Calculated properties

garnet-type Ca$_3$Lu$_2$Ge$_3$O$_{12}$(1 1 0) slab | DFT-r2SCAN | E$_{vac}$ − E$_{VBM}$ 5.55 eV